DFT results

Q: What does r2SCAN meta-GGA give for rhombohedral ZrTi2NbN4(11-20) in No. 160 (6.1 Å thin film)?
A: The N(E) within ~0.2 eV of EF is 0.503 states/eV per atom.

Task: estimate the DFT (PBEsol) result for the (100) surface of ε-Cu3Sn in Pmmn (6.4 Å film).
Answer: N(E) within ~0.2 eV of EF 0.365 states/eV per atom